Calculations on a neutral vacant sulfur site (site 3 of 3) in MoVS3Te in P-6m2, no. 187 (36-site supercell, all Δμ = 0 relative to the elemental phases) with r²SCAN+D3(BJ) yield an energy of formation of 1.6 eV.
With r²SCAN+D4, we obtain for a neutral Bi-on-Cu antisite in Cs5CuBi2 in R-3m (32-atom cell, from the pure elements) an energy of formation of 0.2 eV.
With HSE06, we obtain for a neutral vacant hafnium site (next to 6 Hf, 3 Nb and 3 Ti) in Hf2Ti3Nb3C4 in P3m1, no. 156 (48-site supercell, all Δμ = 0 relative to the elemental phases) (remark: doubtful: it includes the strain energy of another functional's geometry) an energy of formation of 2.5 eV.
With SOGGA, we obtain for a neutral As vacancy (site 2 of 3) in In2Ga4As5Sb in C2 (24-atom cell, from the pure elements) (remark: doubtful: it includes the strain energy of another functional's geometry) an energy of formation of 2.5 eV.
With HSE06, we obtain for neutral arsenic on the gallium site (site 1 of 2) in In2Ga2N3As in Cm, no. 8 (32-site supercell, all Δμ = 0 relative to the elemental phases) (remark: doubtful: it includes the strain energy of another functional's geometry) an energy of formation of 3.2 eV.
With rVV10, we obtain for neutral sulfur on the platinum site (site 2 of 2) in TiSnPt2S8 in P2/m, no. 10 (24-site supercell, all Δμ = 0 relative to the elemental phases) an energy of formation of 2.3 eV.
Calculations on a neutral vacant palladium site (site 1 of 3) in Sr2MgPd4Sb3 in P-4m2, no. 115 (30-site supercell, all Δμ = 0 relative to the elemental phases) with PET-MAD-S 1.6 (machine-learned potential) yield an energy of formation of 1.1 eV.
With HSE06, we obtain for a neutral Sb-on-In antisite (next to 3 P and 1 Sb) in In5P2As2Sb in Cm (30-atom cell, from the pure elements) (remark: doubtful: it includes the strain energy of another functional's geometry) an energy of formation of 2.1 eV.
With HSE06, we obtain for a neutral Pt vacancy in Sr2PtPd3 in R-3m (24-atom cell, from the pure elements) (remark: doubtful: it includes the strain energy of another functional's geometry) an energy of formation of 2.3 eV.
With HSE06, we obtain for a neutral vacant oxygen site (next to 1 Al) in Sr4MoAlO8 in Cmmm, no. 65 (28-site supercell, all Δμ = 0 relative to the elemental phases) (remark: doubtful: it includes the strain energy of another functional's geometry) an energy of formation of 4.3 eV.
With PBEsol, we obtain for neutral carbon on the silicon site (site 2 of 7) in Sn8Si7C in Cm, no. 8 (48-site supercell, all Δμ = 0 relative to the elemental phases) an energy of formation of 2.0 eV.
Calculations on a neutral vacant mercury site (next to 1 Se and 3 Te) in CdHg3Se2Te2 in R3m, no. 160 (32-site supercell, all Δμ = 0 relative to the elemental phases) with r2SCAN (remark: doubtful) yield an energy of formation of 1.4 eV.
Calculations on a neutral vacant rhodium site in LaRh2Zn3 in P6/mmm, no. 191 (36-site supercell, all Δμ = 0 relative to the elemental phases) with r2SCAN yield an energy of formation of 1.4 eV.
With PET-OMAD-S (machine-learned potential), we obtain for a neutral vacant copper site (site 2 of 2) in Pt2Cu3 in C2/m, no. 12 (Cu-rich environment, 30 atoms per supercell) an energy of formation of 1.4 eV.
Calculations on neutral zirconium on the bismuth site in Zr2BiO2 in I4/mmm, no. 139 (25-site supercell, all Δμ = 0 relative to the elemental phases) with rSCAN (remark: doubtful: it includes the strain energy of another functional's geometry) yield an energy of formation of 2.7 eV.
With r2SCAN, we obtain for a neutral Al vacancy in TiNbAl2 in P4/mmm (32-atom cell, from the pure elements) an energy of formation of 3.0 eV.
Calculations on a neutral S vacancy (next to 1 Ag, 2 In and 1 Mg) in Mg2AgInS4 in Cm (32-atom cell, from the pure elements) with PBEsol yield an energy of formation of 2.4 eV.
Calculations on a neutral vacant nitrogen site (site 1 of 4) in Ga2AlN2As in Pm, no. 6 (24-site supercell, all Δμ = 0 relative to the elemental phases) with mBEEF (remark: doubtful: it includes the strain energy of another functional's geometry) yield an energy of formation of 2.2 eV.
Calculations on a neutral O vacancy (site 5 of 7) in Mg2Nb2O7 in P-1 (44-atom cell, from the pure elements) with LDA (remark: doubtful: it includes the strain energy of another functional's geometry) yield an energy of formation of 6.1 eV.
With LDA, we obtain for a neutral vacant tin site in SrPd2SnAs in P4/nmm, no. 129 (30-site supercell, all Δμ = 0 relative to the elemental phases) (remark: doubtful: it includes the strain energy of another functional's geometry) an energy of formation of 2.7 eV.
Calculations on a neutral hydrogen interstitial in Ba2Pd3Ga4Sn in C222, no. 21 (30-site supercell, all Δμ = 0 relative to the elemental phases) with HSE06 (remark: doubtful: it includes the strain energy of another functional's geometry) yield an energy of formation of -0.1 eV.
With MACE-MPA-0 (machine-learned potential), we obtain for a neutral vacant silicon site in Tl2MnSiSe4 in I-42m, no. 121 (32-site supercell, all Δμ = 0 relative to the elemental phases) (remark: not the ground state) an energy of formation of 2.7 eV.
Calculations on a neutral vacant mercury site in Mg3Cd2HgTe6 in P3m1, no. 156 (48-site supercell, all Δμ = 0 relative to the elemental phases) with PET-MAD-S 1.6+D3(BJ) (machine-learned potential) yield an energy of formation of 1.4 eV.
Calculations on neutral interstitial gold in Au12AgZn3 in P4/mmm, no. 123 (32-site supercell, all Δμ = 0 relative to the elemental phases) with AM05 (remark: doubtful: it includes the strain energy of another functional's geometry) yield an energy of formation of 2.9 eV.